{"compound": "SO2", "space_group": "Aea2", "system": "+1.6% uniaxial strain along [100]", "method": "rev-vdW-DF2", "calculated smallest direct gap [eV]": 3.208}